* ZnReF6 (space group R-3): r2SCAN formation energy -2.43 eV per atom
* Bi1 K1 Mn1 (space group P4/nmm): r2SCAN formation energy -0.41 eV per atom